Calculated properties

Formula & Case & Functional & Remark & Result \\
\hline
thermal atomic layer deposition of nickel on Ni(111) from cyclopentadienylnickel nitrosyl and then HCHO & doses: 10 Pa for 2 s then 100 Pa for 10 s, with 5 s purges & a mean-field microkinetic model on r2SCAN+rVV10//rev-vdW-DF2 (worse than guessing on published processes) & this model missed its lab check; the model has no sink for the precursor's carbon, so any that stays limits growth; no growth of Ni, with solid C favoured; that may be false, as this functional puts deposition too far uphill & net Ni growth per cycle (100 °C) 0.025 atoms/nm² \\
thermal atomic layer deposition of NiSi on NiSi(010) (Ni/Si-terminated, axes b < a < c), doses Ni(PF$_{3}$)$_{4}$, SiHCl$_{3}$, H$_{2}$ in sequence & doses: 10 Pa for 2 s then 100 Pa for 10 s then 100 Pa for 10 s, with 5 s purges & a mean-field microkinetic model on optB88-vdW//rev-vdW-DF2 (worse than guessing on published processes) & this model missed its lab check; some by-products' volatility is assumed; saturation is unsure, as dense layers rebuild the surface; no growth of NiSi; that may be false, as this functional puts deposition too far uphill & net Ni growth per cycle (100 °C) 0.00 atoms/nm²; net Si growth per cycle (100 °C) 0.00 atoms/nm²; net Ni growth per cycle (300 °C) 0.00 atoms/nm²; net Si growth per cycle (300 °C) 0.00 atoms/nm²; net Ni growth per cycle (400 °C) -0.017 atoms/nm²; net Si growth per cycle (400 °C) -0.017 atoms/nm² \\